Compound & Method & Remark & Result \\
\hline
amorphous As5Te90S5 & r2SCAN with HSE06's shift & a learned potential made the glass & refractive index n at λ = 1550 nm 4.792 \\
amorphous 75.8SiO2-24.2Y2O3 (mol%) & r2SCAN+rVV10 & a learned potential made the glass & ρ 3.539 g/cm3; Young's modulus E 78.3 GPa; mean number of nearest neighbours around a cation 4.94; mean bond length ⟨d⟩ 1.968 angstrom; E_form -3.31 eV/atom \\
amorphous Ge16Te22Se62 & r2SCAN with HSE06's shift & a learned potential made the glass & refractive index n at λ = 1550 nm 2.894 \\
amorphous Al39Hf32Zr20La9 oxide & r2SCAN & a learned potential made the glass & static k value 16.0 \\
amorphous Ge8Te76Se16 & r2SCAN with HSE06's shift & a learned potential made the glass & refractive index n at λ = 1550 nm 4.517 \\
amorphous Zn74Sn26 oxide & r2SCAN with HSE06's shift & a learned potential made the glass & refractive index n at λ = 633 nm 2.091 \\
amorphous Sn57Zn27Mg16 oxide & r2SCAN with HSE06's shift & a learned potential made the glass & refractive index n at λ = 633 nm 2.007 \\
amorphous Hf52Zr31La17 oxide & r2SCAN & a learned potential made the glass & static k value 20.6 \\